Calculated properties

crystal & space group & case & functional & min ω_opt(Γ) (r2SCAN, < 0 if imaginary) [cm-1] & r2SCAN maximum zone-center phonon frequency without the nonanalytic correction [cm-1] & lowest r2SCAN vibrational frequency among modes that double the unit cell (negative for an imaginary mode) [cm-1] & r2SCAN imaginary soft-mode frequency (most negative value, 0 if none) [cm-1] & highest lattice vibrational frequency from the r2SCAN meta-GGA [cm-1] & phonon DOS centroid (r2SCAN) [cm-1] \\
\hline
orthorhombic H4 Ni1 Y1 & Cmcm, No. 63 & element: Ni & r2SCAN, harmonic & 76 & 1793 & 55 & 0 & 1807 & 735 \\